First-principles data

* W (Im-3m), Sc on W's site at the ⟨100⟩ edge dislocation, Burgers vector ⟨100⟩, line along ⟨011⟩, glide plane (011), one defect per 8.9 Å of line: PBEsol distance from Sc to its nearest atom (at the core) 2.57 Å, Löwdin charge of Sc (at the core) 0.34 e, distance of its best site from the core's centre 1.3 Å, excess Voronoi volume of its best site in the clean core 24.5 %